Computed values

Hf$_2$TaNbB$_8$ (space group Pmmm, orthorhombic)
functional: DFT (PBEsol)
density: 10.58 g/cm³
mean distance to the nearest neighbour: 2.015 Å
lattice constant a: 3.106 Å
lattice constant b: 5.387 Å
lattice constant c: 6.729 Å
mean distance from Hf to its 12 nearest neighbours: 2.483 Å